## CsRbSCl6 [F-43m], Ga substituting for S, 1 in 4
PBEsol results
remark: doubtful: the moment doesn't fit the electron count, so bands are partly filled on this k-mesh
net μ_spin per cell: 0.647 μ_B
largest atomic spin magnetic moment: 0.025 μ_B

## Ag2CuAl intermetallic [Cm, No. 8]
PBEsol results
near-Fermi-level density of states (DOS, window half-width ≈ 0.2 eV): 0.266 states/eV per atom
Fermi-surface average of v_F: 10.38 10⁵ m/s